Computed values

## a free-standing (110) film of 6 cation layers cut from rutile (P42/mnm) TiO2, 2×1 cell, bare, doped with 1 Zr for Ti per 38 Å² cell, dopants in the second cation layer
LDA on r2SCAN+rVV10 geometries results
remark: the same calculation in r2SCAN+rVV10 missed its lab check
segregation energy from the film's middle (negative if favorable): -0.027 eV per Zr